First-principles data

When the (110) Cu2CdSiS2Se2 surface (Fmm2) (8.3-Å-thick slab) is calculated with PBEsol, the surface energy is 0.7 J/m². We ran PBEsol on the (100) copper germanium sulphide surface (Imm2) (5.6-Å-thick slab) and found that its surface energy is 0.5 J/m².